RbAu2SbSe4 (I222, No. 23) by r²SCAN+rVV10 -> conduction-band density-of-states effective mass 0.74 m0, conduction-band effective DOS at room temperature 1.6e+19 per cm³, ΔE to next CB 1.17 eV, hole effective mass mp* 0.62 m0, mdh* 0.78 m0, effective valence band density of states (300 K) 1.7e+19 per cm³
BaPt(AsO4)2 (P-3) by DFT-r2SCAN -> conduction-band density-of-states effective mass 9.0 m0, conduction-band effective DOS at room temperature 6.8e+20 per cm³, ΔE to next CB 0.04 eV, hole effective mass mp* 5.7 m0, mdh* 13 m0, effective valence band density of states (300 K) 1.2e+21 per cm³
K3Mg2SbO6 (C2/m, No. 12) by DFT-r2SCAN -> conduction-band density-of-states effective mass 0.43 m0, conduction-band effective DOS at room temperature 7.1e+18 per cm³, ΔE to next CB 2.47 eV, hole effective mass mp* 3.7 m0, mdh* 5.6 m0, effective valence band density of states (300 K) 3.3e+20 per cm³
Fe15Ge8O36 (P-1, No. 2) by r²SCAN+U -> conduction-band density-of-states effective mass 15 m0, conduction-band effective DOS at room temperature 1.4e+21 per cm³, spacing of the two lowest conduction bands in the spin channel of the CBM 0.02 eV, mdh* 10 m0, effective valence band density of states (300 K) 8.5e+20 per cm³, E(VB) − E(VB−1) in the spin channel of the valence-band maximum 0.09 eV
delafossite SmCuO2 by DFT-r2SCAN -> conduction-band density-of-states effective mass 1.5 m0, conduction-band effective DOS at room temperature 4.7e+19 per cm³, ΔE to next CB 1.56 eV, hole effective mass mp* 2.7 m0, mdh* 7.0 m0, effective valence band density of states (300 K) 4.6e+20 per cm³
La2ZrS5 (Pnma, No. 62) by DFT-r2SCAN -> conduction-band density-of-states effective mass 0.84 m0, conduction-band effective DOS at room temperature 1.9e+19 per cm³, ΔE to next CB 0.30 eV, hole effective mass mp* 0.62 m0, mdh* 0.62 m0, effective valence band density of states (300 K) 1.2e+19 per cm³
CuScSnTe3 (Cmcm) by r²SCAN+rVV10 -> conduction-band density-of-states effective mass 1.2 m0, conduction-band effective DOS at room temperature 3.1e+19 per cm³, ΔE to next CB 0.32 eV, hole effective mass mp* 0.40 m0, mdh* 0.51 m0, effective valence band density of states (300 K) 9.2e+18 per cm³
CrGa3 (P4_2/mnm, No. 136) by DFT-r2SCAN -> conduction-band density-of-states effective mass 1.3 m0, conduction-band effective DOS at room temperature 3.8e+19 per cm³, ΔE to next CB 0.00 eV, hole effective mass mp* 0.72 m0, mdh* 2.2 m0, effective valence band density of states (300 K) 8e+19 per cm³
Ba3BiPu2O9 (P-3m1) by DFT-r2SCAN -> conduction-band density-of-states effective mass 14 m0, conduction-band effective DOS at room temperature 1.3e+21 per cm³, spacing of the two lowest conduction bands in the spin channel of the CBM 0.63 eV, exchange splitting between the conduction band minima of the two spin channels 0.79 eV, hole effective mass mp* 11 m0, mdh* 7.5 m0
AuSCl5 (P2_1/c, No. 14) by r²SCAN+rVV10 -> conduction-band density-of-states effective mass 6.0 m0, conduction-band effective DOS at room temperature 3.7e+20 per cm³, ΔE to next CB 0.00 eV, hole effective mass mp* 7.7 m0, mdh* 9.5 m0, effective valence band density of states (300 K) 7.4e+20 per cm³
LiGeF5 (C2/c, No. 15) by DFT-r2SCAN -> conduction-band density-of-states effective mass 0.83 m0, conduction-band effective DOS at room temperature 1.9e+19 per cm³, ΔE to next CB 2.33 eV, hole effective mass mp* 13 m0, mdh* 11 m0, effective valence band density of states (300 K) 9.5e+20 per cm³
Ba2Cd2P3 (C2/m, No. 12) by r²SCAN+rVV10 -> conduction-band density-of-states effective mass 0.59 m0, conduction-band effective DOS at room temperature 1.1e+19 per cm³, ΔE to next CB 0.16 eV, hole effective mass mp* 0.51 m0, mdh* 1.2 m0, effective valence band density of states (300 K) 3.4e+19 per cm³
Dy3CuSnSe7 (P6_3, No. 173) by DFT-r2SCAN -> conduction-band density-of-states effective mass 0.92 m0, conduction-band effective DOS at room temperature 2.2e+19 per cm³, ΔE to next CB 0.45 eV, hole effective mass mp* 0.98 m0, mdh* 1.6 m0, effective valence band density of states (300 K) 5.1e+19 per cm³
Cs2KCmI6 (Fm-3m, No. 225) by r²SCAN+rVV10 -> conduction-band density-of-states effective mass 16 m0, conduction-band effective DOS at room temperature 1.6e+21 per cm³, spacing of the two lowest conduction bands in the spin channel of the CBM 0.09 eV, exchange splitting between the conduction band minima of the two spin channels 0.71 eV, hole effective mass mp* 1.7 m0, mdh* 6.5 m0
Rb3AgPu2S6 (C2/m) by r²SCAN+rVV10 -> conduction-band density-of-states effective mass 14 m0, conduction-band effective DOS at room temperature 1.4e+21 per cm³, spacing of the two lowest conduction bands in the spin channel of the CBM 0.03 eV, hole effective mass mp* 3.1 m0, mdh* 6.1 m0, effective valence band density of states (300 K) 3.8e+20 per cm³
LiMgBeH5 (C2/c, No. 15) by DFT-r2SCAN -> conduction-band density-of-states effective mass 0.54 m0, conduction-band effective DOS at room temperature 1e+19 per cm³, ΔE to next CB 0.94 eV, hole effective mass mp* 1.2 m0, mdh* 2.0 m0, effective valence band density of states (300 K) 7.2e+19 per cm³